Calculated properties

transition-state theory on HSE06-D3(BJ)//r2SCAN+rVV10 gives the reaction O-H* + HfI4 → O-HfI3* + HI at a full inhibitor layer of acetic acid (bound by AcOH + OH* → C2H3O2* + H2O; 3.4 per nm²) on amorphous SiO$_{2}$ with 4.1×10¹⁴ OH/cm² (1.45 nm² cell, gas at 10 Pa) (remark: not checked against measurements; a higher saddle may lie on the way; an unconfirmed saddle; one patch of a glass that a learned potential made; the slab has a lower form; with estimated vibrations) a Arrhenius activation energy of the reaction from the adsorbed state (250 °C) of 0.88 eV, a log10 of the rate constant of the reaction from the adsorbed state in s⁻¹ (250 °C) of 4.6, a log10 of the reverse rate constant in s⁻¹ (250 °C) of 8.1 and a log10 of the reaction probability per collision (250 °C) of 0.0.
transition-state theory on r2SCAN+rVV10 gives the reaction OH* + AcOH → OAc* + H2O (AcOH = acetic acid) on Cu2O(100) with 5.6 bridging OH per nm² (a model of copper's native oxide) (1.43 nm² cell, gas at 10 Pa) (remark: this method missed its lab check on sticking probabilities) a Arrhenius activation energy of the reaction from the adsorbed state (250 °C) of 0.44 eV, a log10 of the prefactor of the reaction from the adsorbed state in s⁻¹ (250 °C) of 12.5, a log10 of the rate constant of the reaction from the adsorbed state in s⁻¹ (250 °C) of 8.3, a log10 of the reverse rate constant in s⁻¹ (250 °C) of 11.4 and a log10 of the reaction probability per collision (250 °C) of -0.9.
transition-state theory on r2SCAN+rVV10 predicts that the reaction Hf(OiPr)4 → C12H27HfO4* + H* (by C-H scission; Hf(OiPr)4 = tetraisopropoxohafnium) at a full inhibitor layer of (dimethylamino)trimethylsilane (bound by SiMe3(NMe2) → SiC5H14N* + ½ H2; 2.0 per nm²) on W(110) (clean surface) (1.48 nm² cell, gas at 10 Pa) (remark: not checked against measurements; an unconfirmed saddle; the inhibitors move aside, over an unknown barrier; with estimated vibrations) has a Arrhenius activation energy of the reaction from the adsorbed state (250 °C) of 1.07 eV, a log10 of the prefactor of the reaction from the adsorbed state in s⁻¹ (250 °C) of 9.6, a log10 of the rate constant of the reaction from the adsorbed state in s⁻¹ (250 °C) of -0.6, a log10 of the reverse rate constant in s⁻¹ (250 °C) of 5.2 and a log10 of the reaction probability per collision (250 °C) of -13.5.
transition-state theory on rev-vdW-DF2//r2SCAN+rVV10 predicts that the reaction O-H* + Ru(EtCp)2 → O-Ru(EtCp)* + EtCpH (Ru(EtCp)2 = bis(ethylcyclopentadienyl)ruthenium) at a full inhibitor layer of bis(dimethylamino)dimethylsilane (bound by SiMe2(NMe2)2 + H* → SiC4H12N* + C2H7N; 1.8 per nm²) on amorphous Al$_{2}$O$_{3}$ with 7.2×10¹⁴ OH/cm² (1.11 nm² cell, gas at 10 Pa) (remark: not checked against measurements; one patch of a glass that a learned potential made; the slab has a lower form; with estimated vibrations) has a Arrhenius activation energy of the reaction from the adsorbed state (250 °C) of 3.39 eV, a log10 of the rate constant of the reaction from the adsorbed state in s⁻¹ (250 °C) of -20.8, a log10 of the reverse rate constant in s⁻¹ (250 °C) of 10.1 and a log10 of the reaction probability per collision (250 °C) of -33.8.
transition-state theory on r2SCAN+rVV10 predicts that the reaction Ru(chd)(CO)3 → C9H7O3Ru* + H* (by C-H scission; Ru(chd)(CO)3 = tricarbonyl(1,3-cyclohexadiene)ruthenium) at a full inhibitor layer of butanethiol (bound by BuSH → C4H9S* + ½ H2; 5.7 per nm²), less one molecule per cell, on Ru(0001) (clean surface) (1.57 nm² cell, gas at 10 Pa) (remark: not checked against measurements; an unconfirmed saddle; with estimated vibrations) has a Arrhenius activation energy of the reaction from the adsorbed state (250 °C) of 1.15 eV, a log10 of the prefactor of the reaction from the adsorbed state in s⁻¹ (250 °C) of 10.2, a log10 of the rate constant of the reaction from the adsorbed state in s⁻¹ (250 °C) of -0.8 and a log10 of the reaction probability per collision (250 °C) of -15.3.
transition-state theory on rev-vdW-DF2//r2SCAN+rVV10 gives the reaction [CHO2]* + Mo(CO)6 → [CHO2]Mo(CO)5* + CO at a full inhibitor layer of HCOOH (bound by HCOOH + NH2* → CHO2* + NH3; 4.3 per nm²) on amorphous Si3N4 with 4.3 NH2 and 4.3 NH per nm² (1.16 nm² cell, gas at 10 Pa) (remark: not checked against measurements; an unconfirmed saddle; its edge-sharing tetrahedra may be unusually reactive; one patch of a glass that a learned potential made; the slab has a lower form; with estimated vibrations) a Arrhenius activation energy of the reaction from the adsorbed state (250 °C) of 1.35 eV, a log10 of the rate constant of the reaction from the adsorbed state in s⁻¹ (250 °C) of 0.0, a log10 of the reverse rate constant in s⁻¹ (250 °C) of 7.9 and a log10 of the reaction probability per collision (250 °C) of -13.1.
transition-state theory on optB88-vdW//r2SCAN+rVV10 gives the reaction O-H* + Hf(NEtMe)4 → O-Hf(NEtMe)3* + HNEtMe (Hf(NEtMe)4 = tetrakis(ethylmethylamido)hafnium) at a full inhibitor layer of (dimethylamino)trimethylsilane (bound by SiMe3(NMe2) + H* → SiC3H9* + C2H7N; 2.5 per nm²), less one molecule per cell, on amorphous HfO2 with 6.7 OH per nm² (1.19 nm² cell, gas at 10 Pa) (remark: not checked against measurements; crowded by its periodic images; one patch of a glass that a learned potential made; the top may be a constrained point on the way into the layer; with estimated vibrations) a Arrhenius activation energy of the reaction from the adsorbed state (250 °C) of 0.77 eV and a log10 of the rate constant of the reaction from the adsorbed state in s⁻¹ (250 °C) of 0.7.
transition-state theory on optB88-vdW//r2SCAN+rVV10 gives the reaction MoO2Cl2 → MoO2Cl* + Cl* at a full inhibitor layer of methanesulfonic acid (bound by MeSO3H → CH3SO3* + ½ H2; 5.9 per nm²), less one molecule per cell, on Mo(110) (clean surface) (1.54 nm² cell, gas at 10 Pa) (remark: not checked against measurements; its electronic state is in doubt; the inhibitors move aside, over an unknown barrier; the reference layer relaxed to a lower form; with estimated vibrations) a Arrhenius activation energy of the reaction from the adsorbed state (400 °C) of 0.66 eV, a log10 of the rate constant of the reaction from the adsorbed state in s⁻¹ (400 °C) of 8.3, a log10 of the reverse rate constant in s⁻¹ (400 °C) of 12.6 and a log10 of the forward rate per site in s⁻¹, ignoring the reverse reaction (400 °C) of 3.2.
transition-state theory on rev-vdW-DF2//r2SCAN+rVV10 predicts that the reaction [C4H9S]* + MoF6 → F* + [C4H9S]MoF5* at a full inhibitor layer of butanethiol (bound by BuSH → C4H9S* + ½ H2; 5.6 per nm²) on bare TiN(100) surface (1.78 nm² cell, gas at 10 Pa) (remark: not checked against measurements; from a constrained structure, not a true saddle; its electronic state is in doubt; the adsorbed precursor is ionized, so this holds only at about one per cell; the reference layer relaxed to a lower form; the top may be a constrained point on the way into the layer; with estimated vibrations) has a Arrhenius activation energy of the reaction from the adsorbed state (400 °C) of 2.03 eV and a log10 of the rate constant of the reaction from the adsorbed state in s⁻¹ (400 °C) of -3.0.
transition-state theory on ωB97M-V//r2SCAN+rVV10 predicts that the reaction Mo(MeCp)(CO)2(NO) → Mo(MeCp)(CO)(NO)* + CO (Mo(MeCp)(CO)2(NO) = dicarbonyl(methylcyclopentadienyl)(nitrosyl)molybdenum) on AlN(0001) slab in which three of every four top aluminum atoms carry NH$_{2}$ and the fourth carries NH$_{3}$ (1.00 nm² cell, gas at 10 Pa) (remark: r2SCAN+rVV10 missed its lab check on sticking probabilities; the polar slab has an unscreened field) has a Arrhenius activation energy of the reaction from the adsorbed state (250 °C) of 1.47 eV, a log10 of the rate constant of the reaction from the adsorbed state in s⁻¹ (250 °C) of -1.4, a log10 of the reverse rate constant in s⁻¹ (250 °C) of 4.2 and a log10 of the reaction probability per collision (250 °C) of -12.9.
transition-state theory on optB88-vdW//r2SCAN+rVV10 predicts that the reaction C5HF6O2* + H2O → Hhfac + OH* at a full inhibitor layer of hexafluoroacetylacetone (enol) (bound by Hhfac → C5HO2F6* + ½ H2; 2.7 per nm²) on Cu(111) (clean surface) (1.48 nm² cell, gas at 10 Pa) (remark: r2SCAN+rVV10 missed its lab check on layers' densities and losses; includes a rearrangement of the surface) has a Arrhenius activation energy of the reaction from the adsorbed state (250 °C) of 0.92 eV and a log10 of the rate constant of the reaction from the adsorbed state in s⁻¹ (250 °C) of 3.0.
transition-state theory on rev-vdW-DF2//r2SCAN+rVV10 gives the reaction O-[C3H9Si]* + HfCl4 → O-HfCl3* + [C3H9Si]Cl at a full inhibitor layer of (dimethylamino)trimethylsilane (bound by SiMe3(NMe2) + H* → SiC3H9* + C2H7N; 3.9 per nm²) on amorphous Ta$_{2}$O$_{5}$ with 4.7×10¹⁴ OH/cm² (1.27 nm² cell, gas at 10 Pa) (remark: not checked against measurements; a higher saddle may lie on the way; one patch of a glass that a learned potential made; the slab has a lower form; with estimated vibrations) a Arrhenius activation energy of the reaction from the adsorbed state (250 °C) of 2.41 eV, a log10 of the rate constant of the reaction from the adsorbed state in s⁻¹ (250 °C) of -11.1, a log10 of the reverse rate constant in s⁻¹ (250 °C) of 1.9 and a log10 of the reaction probability per collision (250 °C) of -24.8.
transition-state theory on HSE06-D3(BJ)//r2SCAN+rVV10 predicts that the reaction O-H* + MoCl5 → O-MoCl4* + HCl at a full inhibitor layer of butanethiol (bound by BuSH + OH* → C4H9S* + H2O; 4.1 per nm²), less one molecule per cell, on amorphous MoO$_{3}$ with 4.1 × 10¹⁴ OH/cm² (model of Mo native oxide) (1.46 nm² cell, gas at 10 Pa) (remark: not checked against measurements; from a constrained structure, not a true saddle; one patch of a glass that a learned potential made; the products lie above the transition state; with estimated vibrations) has a Arrhenius activation energy of the reaction from the adsorbed state (400 °C) of 1.14 eV, a log10 of the rate constant of the reaction from the adsorbed state in s⁻¹ (400 °C) of 5.1 and a log10 of the reaction probability per collision (400 °C) of -4.9.
transition-state theory on rev-vdW-DF2//r2SCAN+rVV10 predicts that the reaction Si-H* + HfCp(NMe2)3 → Si-Hf(C5H5)(NMe2)2* + HNMe2 (HfCp(NMe2)3 = (cyclopentadienyl)tris(dimethylamido)hafnium) on Si(100)-(2×1), with one H on each dimer atom (1.18 nm² cell, gas at 10 Pa) (remark: this method missed its lab check on sticking probabilities) has a Arrhenius activation energy of the reaction from the adsorbed state (250 °C) of 0.58 eV, a log10 of the rate constant of the reaction from the adsorbed state in s⁻¹ (250 °C) of 7.3, a log10 of the reverse rate constant in s⁻¹ (250 °C) of 12.8 and a log10 of the reaction probability per collision (250 °C) of -6.6.